Computed values

According to DFT (r2SCAN), TlAlIrO6 (P-31c) has an average QTAIM atomic volume of Tl of 15.6 Å3, an average QTAIM atomic volume of Al of 3.1 Å3, an average QTAIM atomic volume of Ir of 10.6 Å3 and an average QTAIM atomic volume of O of 12.4 Å3.

At the r2SCAN+rVV10 level, NH4InCl3 (P1) shows a number of 2p electrons per nitrogen atom in filled states of 4.2, a centre of gravity of the occupied N 2p states with respect to the top of the valence band of -8.58 eV, a number of 1s electrons per hydrogen atom in filled states of 0.5, a centre of gravity of the occupied H 1s states with respect to the top of the valence band of -8.58 eV, a number of 5s electrons per indium atom in filled states of 1.4 and a centre of gravity of the occupied In 5s states with respect to the top of the valence band of -3.04 eV.